{"formula": "uncovered (110) surface of SnO2 with the rutile structure", "case": "ordered monolayer of the sulfonic acid C4H10O3S (R-SO3H → RSO3* + H*, R = butyl, H* on a surface anion), 3.11 × 10¹⁴ molecules/cm², 2 per cell", "xc": "rev-vdW-DF2", "remark": "this kind of calculation missed its lab check; sensitive to the slab's thickness", "monolayer thickness (top atom of the uncoated surface to top atom of the molecules, excluding H) [Å]": 4.5}